r2SCAN meta-GGA run on low-density amorphous structure of InGaZnO₄ at 5.53 grams per cubic centimetre, O atom (of a hydroxyl; neighbours Zn at 2.02 Å (which has 4 O), Zn at 2.06 Å (4 O), Zn at 2.10 Å (4 O); H at 0.972 Å; 0.97 Å from the defect) at interstitial H (charge -1; as a hydroxyl; nearest metals Zn at 2.4 Å, Zn at 2.5 Å, Zn at 2.6 Å, In at 3.3 Å and Ga at 3.4 Å) (remark: not checked against measurements; a learned potential made the glass; it may ionize in a larger cell; metals trap two of the electrons, and in HSE06 such forms are almost never as stable as charge +1; includes a lasting rearrangement of the glass; without the cell's charged background, about 0.2 eV higher per unit of positive charge; with the core hole its sign may differ) finished: initial-state O 1s core-level binding energy shift relative to the O average in the defect-free film = 1.57 eV, O 1s binding energy shift in the initial-state approximation, relative to the same atom without the defect = 0.80 eV